Computed values

a free-standing (-111) film of 8 cation layers cut from monoclinic (P21/c) HfO2, with 4 × (O replaced by 2 F) on each face per 44 Å² cell by r²SCAN+rVV10 (remark: not checked against measurements) -> percentage change from bulk in the separation of cation layers 2 and 3 (labelled from the surface inwards, mean of upper and lower faces) 0.2 %, percentage change from bulk in the separation of cation layers 3 and 4 (labelled from the surface inwards, mean of upper and lower faces) 0.2 %, percentage change from bulk in the separation of cation layers 4 and 5 (labelled from the surface inwards, mean of upper and lower faces) 0.1 %